PET-OMat-S (machine-learned potential) gives CuAgIr (P3m1) an elastic stiffness coefficient c<sub>44</sub> of 41.20 GPa, a Voigt-Reuss-Hill Poisson ratio ν<sub>VRH</sub> of 0.334, a longitudinal wave velocity of the polycrystalline aggregate of 4.357 km/s, a polycrystalline transverse sound velocity of 2.173 km/s and a Debye characteristic temperature from elastic data of 296.8 K.
MACE-MPA-0+D3(BJ) (machine-learned potential) gives Cd<sub>3</sub>H<sub>4</sub>O<sub>5</sub> (P-3m1) an elastic stiffness coefficient c<sub>44</sub> of 4.05 GPa and a Voigt-Reuss-Hill Poisson ratio ν<sub>VRH</sub> of 0.343.
MACE-MPA-0 (machine-learned potential) gives Fe2Co2Pt (R3m) an elastic stiffness coefficient c<sub>44</sub> of 52.02 GPa, a Voigt-Reuss-Hill Poisson ratio ν<sub>VRH</sub> of 0.335, a longitudinal wave velocity of the polycrystalline aggregate of 4.984 km/s, a polycrystalline transverse sound velocity of 2.482 km/s and a Debye characteristic temperature from elastic data of 355.1 K.
MACE-MPA-0 (machine-learned potential) predicts that W<sub>4</sub>TaC<sub>5</sub> (P-6m2) has an elastic stiffness coefficient c<sub>44</sub> of 181.3 GPa.
PET-OMat-S+D3(BJ) (machine-learned potential) predicts that ordered In<sub>0.75</sub>Ga<sub>0.25</sub>S (P3m1) (at the lattice parameters of In<sub>3</sub>GaSe<sub>4</sub>) has an elastic stiffness coefficient c<sub>44</sub> of 5.90 GPa and a Voigt-Reuss-Hill Poisson ratio ν<sub>VRH</sub> of 0.096.
PET-OMat-S (machine-learned potential) gives ZnPbS<sub>2</sub> (R-3m) an elastic stiffness coefficient c<sub>44</sub> of 22.60 GPa.
PW91 predicts that B2 AlCo (Pm-3m) has an elastic stiffness coefficient c<sub>44</sub> of 138.2 GPa, a directionally averaged bare plasma frequency of 3.992 eV, a ρ<sub>0λ</sub> averaged over transport directions of 17.05 10⁻¹⁶ Ω m², a Voigt-Reuss-Hill Poisson ratio ν<sub>VRH</sub> of 0.251, a longitudinal wave velocity of the polycrystalline aggregate of 7.261 km/s and a polycrystalline transverse sound velocity of 4.187 km/s.
PET-OMat-S (machine-learned potential) predicts that NbTiZrN<sub>3</sub> (P3m1) has an elastic stiffness coefficient c<sub>44</sub> of 170.0 GPa.